| Crystal | Case | Method | avg. NN distance r_NN [Å] | Slab thickness between the outermost nuclei [Å] | Shortest interatomic distance [Å] |
|---|---|---|---|---|---|
| (110) half-Heusler TaCoSb surface | 6.3 Å thick film | GGA-PBE | 2.520 | 4.616 | 2.451 |